First-principles data

With r²SCAN, we obtain for an SnS-type monolayer of GeSe (at +4% biaxial strain, uniform polarization reversal at fixed lattice) (remark: not checked against measurements) a polarisation switching barrier of 580.17 meV per 4-atom cell.
Calculations on SnS-structured monolayer SnTe (at +2% strain along the armchair axis with the other axis held, uniform polarization reversal at fixed lattice) with r2SCAN+rVV10 (remark: not checked against measurements) yield a polarisation switching barrier of 31.15 meV per 4-atom cell.
Calculations on an SnS-type monolayer of GeS (at +2% strain along the armchair axis with the other axis held, uniform polarization reversal at fixed lattice) with GGA-PBEsol (remark: not checked against measurements) yield a polarisation switching barrier of 127.15 meV per 4-atom cell.